First-principles data

- W4S5Se3 (space group P1), neutral W vacancy (site 1 of 4), 24-atom cell, from the pure elements: r2SCAN+rVV10 (remark: doubtful: it includes the strain energy of another functional's geometry) defect formation energy 5.31 eV
- hafnium tin oxide (HfSnO₄) (space group P2₁/c): PBEsol volume 12.4 Å³ per atom
- indium gallium aluminum arsenide (InGaAlAs₃) (space group P3m1): LDA lowest optical phonon at the zone centre (negative if imaginary) 44.56 cm⁻¹
- niobium gallium carbide (Nb₂GaC) (space group P6₃/mmc), (10-10) surface plane, 5.4 Å thick: LDA mean distance to the nearest neighbour 2.246 Å, distance between the film's outermost nuclei 5.305 Å, shortest distance between two atoms 2.104 Å